compound  space group  functional  remark  result
AsNiZn  Pmn2_1  MS1  doubtful: it includes the strain energy of another functional's geometry  ΔE (vs. F-43m phase) 73.02 meV atom⁻¹
Bi2Fe2Ra  I4/mmm  GGA-PBEsol  -  volume per atom 25.4 Å^3/atom